{"compound": "Ti2Ni-type Mg2Pd", "system": "r2SCAN structure", "method": "hybrid DFT (HSE06)", "ρ₀λ figure of merit in the constant-mean-free-path approximation [×10⁻¹⁶ Ω m²]": 16.7}
{"compound": "MoB", "space_group": "I41/amd", "method": "LAK", "remark": "not checked against measurements", "(ρ₀λ)_a, constant mean free path [×10⁻¹⁶ Ω m²]": 9.18, "ρλ along the c axis at constant λ [×10⁻¹⁶ Ω m²]": 14.1, "ρλ averaged over directions at constant λ [×10⁻¹⁶ Ω m²]": 10.4}
{"compound": "YPt2Si2", "space_group": "I4/mmm", "method": "TASK", "remark": "not checked against measurements; the lattice has imaginary phonons at 295 K in one or more functionals", "(ρ₀λ)_a, constant mean free path [×10⁻¹⁶ Ω m²]": 12.8, "ρλ along the c axis at constant λ [×10⁻¹⁶ Ω m²]": 9.06, "ρλ averaged over directions at constant λ [×10⁻¹⁶ Ω m²]": 11.3}
{"compound": "Mg3Pt", "space_group": "P63cm", "system": "r2SCAN structure", "method": "DFT-PBEsol", "(ρ₀λ)_a, constant mean free path [×10⁻¹⁶ Ω m²]": 14.0, "ρλ along the c axis at constant λ [×10⁻¹⁶ Ω m²]": 13.1, "resistivity scaling figure of merit ρλ (constant-λ approximation, from orientation-averaged σ) [×10⁻¹⁶ Ω m²]": 13.7}
{"compound": "HfAu3", "space_group": "Pmmn", "system": "with the a axis shorter than b", "method": "DFT-PBEsol", "remark": "not checked against measurements", "(ρ₀λ)_a, constant mean free path [×10⁻¹⁶ Ω m²]": 16.5, "ρ₀λ product along b (constant mean free path approximation) [×10⁻¹⁶ Ω m²]": 9.36, "ρλ along the c axis at constant λ [×10⁻¹⁶ Ω m²]": 23.0, "ρλ averaged over directions at constant λ [×10⁻¹⁶ Ω m²]": 14.2}